## tetragonal CoZr$_4$N$_5$ (I4/m), ISPIN = 1
r²SCAN+rVV10 results
remark: doubtful: it includes the strain energy of another functional's geometry
energy relative to the ferromagnetically initialized state: 1393 meV per Co atom

## tetragonal Hf$_2$CoIn (P4/mmm), ferromagnetic (110) planes stacked antiferromagnetically
DFT-HSE06 results
remark: doubtful: it includes the strain energy of another functional's geometry
energy relative to the ferromagnetically initialized state: 115.6 meV per Co atom